DFT results

HSE06 predicts that MnO in R-3m has a net magnetic moment μ of 0.00 μB/atom.
PBEsol predicts that bcc Fe in Im-3m has a net magnetic moment μ of 2.11 μB/atom. In experiments on it, the saturation moment per atom is 2.22 μB (from saturation magnetisation).
LDA gives B2 FeCo in Pm-3m a net magnetic moment μ of 2.14 μB/atom. Experiment gives it a saturation moment per atom of 2.4 μB (nearly complete atomic order).
r2SCAN predicts that CuAu-type NiPt (collinear AFM, moments changing sign from one (100) plane to the next) has a net magnetic moment μ of 0.00 μB/atom. Measurements on NiPt (disordered, Fm-3m) find a saturation moment per atom of 0.25 μB (disordered, vibrating sample magnetometer).
PBEsol gives NiZnSSe in Cm a net magnetic moment μ of 0.00 μB/atom.
PBE0 predicts that LiMnO₂ in P2/c (6 GPa) has a net magnetic moment μ of 0.00 μB/atom.
rev-vdW-DF2 predicts that RuBiCl in P3m1 (at the lattice parameters of NbBiCl) has a net magnetic moment μ of 0.65 μB/atom.
PBEsol predicts that KCuVN₂ in P-4m2 has a net magnetic moment μ of 0.17 μB/atom.